| Formula | Space group | System | Functional | Result |
|---|---|---|---|---|
| Nb3Br8 | P-3m1 | - | rVV10 | near-Fermi-level density of states (DOS, window half-width ≈ 0.4 eV) 0.258 states/eV per atom |
| InSnSb | No. 156 | - | DFT (r2SCAN) | a-axis length 4.337 Å; lattice parameter c 5.441 Å |
| Ge7C | P-43m | - | DFT (r2SCAN) | bulk elastic modulus 85 GPa |
| TiAl3N4 | I4/mmm | (100) surface, 10.3 Å film | DFT (r2SCAN) | near-Fermi-level density of states (DOS, window half-width ≈ 0.2 eV) 0.326 states/eV per atom |